Simulation summary

CaCl2 (calcium chloride), 2D sheet, uniaxial strain εyy = -1.5%, y in-plane and ⊥ shortest lattice vector; PBEsol; EA 2.5 eV
SnO (stannous oxide), 2D sheet; r2SCAN+D3(BJ); EA 2.8 eV
HfSSe, 2D sheet; PBE; EA 5.0 eV
Bi2Sb2Te3Se3, 2D sheet, isotropic in-plane strain of +1.6%; LDA; EA 5.2 eV
InSbTe3, sheet, +0.8% biaxial strain in its plane; PBEsol (remark: doubtful); EA 5.0 eV
ZnSnBr6, 2D sheet, isotropic in-plane strain of +4%; PW91; EA 5.4 eV
GeSe, sheet, +1.5% biaxial strain in its plane; HSE06; EA 3.4 eV
MoO2, sheet; PBE; EA 5.8 eV
PbSb2Te4, sheet; PBEsol; EA 4.4 eV
AuGaBr4, 2D sheet; revTPSS; EA 4.7 eV
GeBi2S2Te2, sheet, +3.2% uniaxial strain in its plane, at right angles to a shortest lattice vector, other dimensions held; PBE (remark: doubtful); EA 4.9 eV
MoTe2, sheet; HSE06; EA 3.5 eV
MoSSe, sheet; PBE (remark: doubtful); EA 3.7 eV
HfZrSe4, 2D sheet; LDA; EA 5.4 eV
CrMoO6, 2D sheet, isotropic in-plane strain of +1%; rSCAN (remark: doubtful); EA 7.7 eV
VReS4, 2D sheet, isotropic in-plane strain of -2%; AM05; EA 4.3 eV
Ga3Te2Se, 2D sheet, isotropic in-plane strain of +4.5%; r2SCAN+rVV10 (remark: doubtful); EA 4.3 eV
Sb2SeTe2, 2D sheet; r2SCAN (remark: doubtful); EA 4.7 eV
MoSTe, sheet, -2% biaxial strain in its plane; r2SCAN (remark: doubtful); EA 3.3 eV
In2Ga2SSe3, sheet; RPBE (remark: doubtful); EA 3.7 eV
WS2, sheet; optB88-vdW; EA 4.2 eV
ScGe2SbS5, 2D sheet, isotropic in-plane strain of +1.5%; PBE (remark: doubtful); EA 5.6 eV
SnS (tin(II) sulfide), 2D sheet, isotropic in-plane strain of +0.75%; PBEsol; EA 3.2 eV
In4SSe2Te3, 2D sheet, keeping the Sb4SSe2Te3 lattice; HSE06@PBE (remark: doubtful); EA 3.8 eV